First-principles data

C7H7BO3 [Cc]; r²SCAN+rVV10; electron DOS effective mass 6.6 m_e; CB effective density of states at 300 K 4.2e+20 per cm³; gap to the next-higher conduction band 0.20 eV; hole effective mass m_p* 3.8 m_e; m*_DOS,h 5.4 m_e; effective density of states at the valence band edge at 300 K 3.1e+20 per cm³
La3RhSi3 (lanthanum rhodium silicide) [C2/m]; r²SCAN; Si–Si nearest-neighbor distance 2.45 angstrom; NN Rh–Si separation 2.46 angstrom; NN La–Si separation 3.10 angstrom
MgFe4B4 (magnesium iron boride) [P4_2/n]; r²SCAN; B–B nearest-neighbor distance 1.71 angstrom; NN Fe–B separation 1.99 angstrom; NN Mg–B separation 2.56 angstrom
intermetallic Mg5RhAu6 [Immm]; r²SCAN; volume 17.0 A^3/atom
Cu2Pt(NH3)2(CN)6 [P-3m1]; r²SCAN+rVV10; mass per unit volume 2.88 g/cm³
FrTmO2 (francium thulium oxide) [P6_3/mmc]; r²SCAN shifted to the HSE06 gap (remark: 4f levels left out); direct absorption onset at α = 1 μm⁻¹ 4.31 eV; calculated onset–gap separation (E_onset − E_gap) 0.43 eV; direct absorption onset at α = 10 μm⁻¹ 5.47 eV; direct optical absorption coefficient α at λ = 589 nm 0.00 per μm; photovoltaic efficiency limit of a 0.5 μm film from direct optical transitions 0.0 %
TlAg2RhBr6 (thallium silver rhodium bromide) [R-3]; r²SCAN+rVV10; distance to the convex hull 46 meV per atom; cohesive energy E_c 2.89 eV per atom; mass per unit volume 5.84 g/cm³; SOC-corrected formation energy -0.529 eV per atom
Ni6GaAs (nickel gallium arsenide) [P4/mmm]; r²SCAN; resistivity–mean free path product along the worst axis 25.1 ×10⁻¹⁶ Ω m²; transport spin polarization 15 %